Calculated properties

| Crystal | System | Method | Remark | Transition level above valence band of 4H-SiC (+2/+1) [eV] |
|---|---|---|---|---|
| V_O near the SiO2/4H-SiC(1-100) interface | at a depth of 2.0 Å in amorphous SiO2 from interface 1, 2-fold coordinated by Si | TASK | one site in one model; one charge is only metastable; the same calculation in HSE06 missed its lab check | -0.16 |